{"compound": "magnesium telluride (MgTe)", "space_group": "F-43m", "lab value": "MgTe (wurtzite, P63mc): formation enthalpy -209.2 kJ/mol, or -1.084 eV/atom (298 K)", "method": "r²SCAN", "formation enthalpy [eV per atom]": -1.06}
{"compound": "MoOBr3", "space_group": "P21/c", "lab value": "MoOBr3 (phase not stated): formation enthalpy -464 kJ/mol", "method": "r2SCAN+U+rVV10", "formation enthalpy [eV per atom]": -0.96}
{"compound": "PtFe4", "space_group": "I4/m", "method": "r²SCAN", "formation enthalpy [eV per atom]": -0.17}
{"compound": "scheelite-type sodium cerium molybdate", "space_group": "I-4", "method": "r2SCAN+U", "formation enthalpy [eV per atom]": -2.53}
{"compound": "Cr4InNiSe8", "space_group": "F-43m", "method": "r²SCAN", "formation enthalpy [eV per atom]": -0.75}
{"compound": "La3V2N6", "space_group": "I4/mmm", "method": "r²SCAN", "formation enthalpy [eV per atom]": -1.53}
{"compound": "AuZnCsSe2", "space_group": "Cmme", "method": "r²SCAN", "formation enthalpy [eV per atom]": -0.89}
{"compound": "W2InRbO8", "space_group": "P-3m1", "method": "HSE", "formation enthalpy [eV per atom]": -2.09}